Cr4OF11 (P2) | r2SCAN+U and HSE06 | elastic stiffness constant C46 4.7 GPa
Ag2MgGeS4 (I-4) | r²SCAN | elastic stiffness constant C16 0.1 GPa
Th3P4-type Th3Sb4 | r2SCAN+rVV10 and r2SCAN | elastic stiffness constant C11 155 GPa | elastic stiffness constant C12 49.8 GPa | elastic stiffness constant C44 43.2 GPa
Pb2NbO2(SeO3)2Cl (P2_1) | r²SCAN | elastic stiffness constant C44 25.0 GPa | elastic stiffness constant C55 24.2 GPa | elastic stiffness constant C66 28.9 GPa | elastic stiffness constant C15 6.7 GPa | elastic stiffness constant C25 5.5 GPa | elastic stiffness constant C35 -3.3 GPa
MoSeS (P-6m2) | r2SCAN+rVV10 and r2SCAN | elastic stiffness constant C11 209 GPa | elastic stiffness constant C12 52.7 GPa | elastic stiffness constant C13 10.9 GPa | elastic stiffness constant C33 48.5 GPa | elastic stiffness constant C44 15.7 GPa
YSnF7 (P2_1) | r²SCAN | elastic stiffness constant C11 65.2 GPa | elastic stiffness constant C12 26.0 GPa | elastic stiffness constant C13 21.9 GPa | elastic stiffness constant C22 44.8 GPa | elastic stiffness constant C23 14.0 GPa | elastic stiffness constant C33 142 GPa
SrAlON (Pca21) | r²SCAN | elastic stiffness constant C11 185 GPa | elastic stiffness constant C12 78.2 GPa | elastic stiffness constant C13 82.7 GPa | elastic stiffness constant C22 168 GPa | elastic stiffness constant C23 59.9 GPa | elastic stiffness constant C33 262 GPa
CoPS (Pca21) | r²SCAN | elastic stiffness constant C11 394 GPa | elastic stiffness constant C12 40.8 GPa | elastic stiffness constant C13 43.3 GPa | elastic stiffness constant C22 390 GPa | elastic stiffness constant C23 39.3 GPa | elastic stiffness constant C33 399 GPa
AgAl3As2Te2 (P-4m2) | r2SCAN+rVV10 and r2SCAN | elastic stiffness constant C11 108 GPa | elastic stiffness constant C12 28.3 GPa | elastic stiffness constant C13 49.2 GPa | elastic stiffness constant C33 90.0 GPa | elastic stiffness constant C44 25.9 GPa | elastic stiffness constant C66 17.4 GPa
Na(CH4ON2)Cl·H2O (C2) | r2SCAN+rVV10 and r2SCAN | elastic stiffness constant C46 -3.7 GPa
SrCaNiWO6 (Pc) | r2SCAN+U and HSE06 | elastic stiffness constant C44 87.2 GPa | elastic stiffness constant C55 81.0 GPa | elastic stiffness constant C66 67.8 GPa | elastic stiffness constant C15 2.7 GPa | elastic stiffness constant C25 -2.8 GPa | elastic stiffness constant C35 3.9 GPa
RhTaO4 (I4_1md) | r²SCAN | elastic stiffness constant C11 519 GPa | elastic stiffness constant C12 32.1 GPa | elastic stiffness constant C13 192 GPa | elastic stiffness constant C33 387 GPa | elastic stiffness constant C44 97.8 GPa | elastic stiffness constant C66 32.5 GPa
MnCrNbO6 (P4_2nm) | r2SCAN+U and HSE06 | elastic stiffness constant C11 299 GPa | elastic stiffness constant C12 210 GPa | elastic stiffness constant C13 154 GPa | elastic stiffness constant C33 469 GPa | elastic stiffness constant C44 121 GPa | elastic stiffness constant C66 232 GPa
GaCrWO6 (P4_2nm) | r2SCAN+U and HSE06 | elastic stiffness constant C11 302 GPa | elastic stiffness constant C12 207 GPa | elastic stiffness constant C13 151 GPa | elastic stiffness constant C33 469 GPa | elastic stiffness constant C44 117 GPa | elastic stiffness constant C66 216 GPa
ordered CdTe0.75S0.25 (Pmm2) | r2SCAN+rVV10 and r2SCAN | elastic stiffness constant C44 19.8 GPa | elastic stiffness constant C55 19.7 GPa | elastic stiffness constant C66 8.4 GPa
MgMnGa2O6 (R3) | r2SCAN+U and HSE06 | elastic stiffness constant C15 0.1 GPa